Computed values

According to SevenNet-0 (machine-learned potential), Bi2 Co3 S2 in C2/m, No. 12 (remark: without LO-TO splitting) has a top zone-centre optical mode of 339 cm^-1.
According to PBE, Mo1 Nb1 S3 Se1 in P3m1, No. 156 (remark: doubtful: it includes the strain energy of another functional's geometry) has a formation energy of -0.9 eV atom⁻¹.